Calculated properties

| formula | symmetry | case | functional | result |
|---|---|---|---|---|
| Cd4 S3 Se2 Sn1 | Imm2, no. 44 | in the Pb4SnS3Se2 lattice | DFT (PBEsol) | mean distance to the nearest neighbour 2.669 Å; mean distance from the Cd site to its 6 nearest neighbours 2.998 Å |
| Ag1 Al5 | P2/m, no. 10 | - | DFT-LDA | density of states within about 0.2 eV of the Fermi level 0.361 states/eV per atom |